## gaseous NEtMe, name: ethylmethylaminyl radical
ωB97M-V//ωB97X-D3(BJ) results
N 2p weight in the hole orbital created by vertical ionization: 74 %
H 1s weight in the hole orbital created by vertical ionization: 21 %
C 2p weight in the hole orbital created by vertical ionization: 4 %
root-mean-square orbital radius r_rms of the electron removed by vertical ionization: 1.4 Å

## reaction Ti(N(CH3)2)3(Cp)* → Ti(CH3NCH2)(N(CH3)2)2(Cp)* + H* on Si-terminated C54-TiSi2(111)
RPBE//rev-vdW-DF2 results
remark: the barrier may be too low, as DFT didn't follow the whole path; the reactant is unbound in this method, so this means little
barrier height from the adsorbed reactant to the transition state: 1.30 eV